the loss of one H atom from adsorbed CH3CH(CH3)OH to the Rh(111) surface, leaving CH3CH(CH3)O* and H*, at a PF3 precoverage of 3.0 per nm² (supercell area of 1.01 nm²) was studied in rev-vdW-DF2, where its O-H distance in the transition state (breaking bond) equals 1.53 Å, its magnitude of the transition state's imaginary frequency (rigid slab) equals 847 cm-1, its net Bader charge on the adsorbate in the transition state equals -0.21 e and its zero-point correction to the forward barrier equals -0.24 eV.
the reaction hfac* + H2O* → Hhfac* + OH* on Ir(100) (Hhfac: hexafluoroacetylacetone (enol), hfac: hexafluoroacetylacetonate) was studied in rev-vdW-DF2, where its O-H distance in the transition state (breaking bond) equals 1.77 Å, its O-H distance in the transition state (forming bond) equals 1.02 Å, its magnitude of the transition state's imaginary frequency (rigid slab) equals 155 cm-1, its net Bader charge on the adsorbate in the transition state equals -1.10 e and its zero-point correction to the forward barrier equals 0.01 eV.